First-principles data

| compound | space group | case | functional | result |
|---|---|---|---|---|
| AuCu3 | P6_3/mmc | - | r2SCAN+rVV10 | density of states within about 0.4 eV of the Fermi energy 0.314 states/eV per atom |
| CdHg2Se5Zn2 (100) | Imm2 | t_film = 6.2 Å | HSE06 | conduction band minimum below the vacuum level 4.1 eV |